Computed values

When C23H22O5 [P1] is calculated with r²SCAN+rVV10, the calculated Eg is 2.72 eV.
We ran r²SCAN on CaRh2Ga5 [Immm] and found that its calculated Eg is 0.00 eV.
We ran r²SCAN+U on PtNiBi2O6 [R3] and found that its calculated Eg is 1.57 eV.
We ran r²SCAN+rVV10 on GaY2SiI2 [P3m1] and found that its calculated Eg is 0.00 eV.
We ran r²SCAN on AgKRbH3 [P2_1/m] and found that its calculated Eg is 2.61 eV.
When Ba3AgBiO6 [R-3c] is calculated with GW (G₀W₀@r²SCAN), the calculated Eg is 3.05 eV.
When ordered Hf0.875Zr0.125O2 [I-4m2] is calculated with GW (G₀W₀@r²SCAN), the calculated Eg is 6.68 eV.
We ran r²SCAN+rVV10 on cesium thiocyanate [Pnma] and found that its calculated Eg is 4.65 eV.
When ReCdO4Cl [C2/m] is calculated with HSE, the calculated Eg is 4.35 eV.
We ran HSE on Fe2RbS3 [Cmcm] and found that its calculated Eg is 2.43 eV.
When Zr3Ba4O10 [I4/mmm] is calculated with HSE, the calculated Eg is 4.69 eV.
We ran HSE on TiMnO4 [P2/c] and found that its calculated Eg is 2.97 eV.